{"formula": "4H-SiC", "case": "Moᵢ defect, 4H polytype, charge +1, spin 1/2, about C3v symmetry, nucleus: C with 4 Si at 1.88 to 1.99 Å and 1 Mo at 2.31 Å, 2.31 Å from the atom with the most spin, mean of 3 alike", "xc": "r2SCAN on HSE06 geometries", "Voronoi spin population of the atom [electrons]": 0.006}
{"formula": "m-HfO₂", "case": "nearest-neighbor Sc_Hf–Zr_Hf pair, charge 0, spin 1/2, about C1 symmetry, nucleus: Hf with 7 O at 2.03 to 2.21 Å, 2.14 Å from the atom with the most spin", "xc": "r2SCAN on HSE06 geometries", "Voronoi spin population of the atom [electrons]": -0.014}